[DFT (LDA)] K2Mg2Si2O7 (No. 162) (remark: without LO-TO splitting): highest Γ-point phonon frequency = 954 cm^-1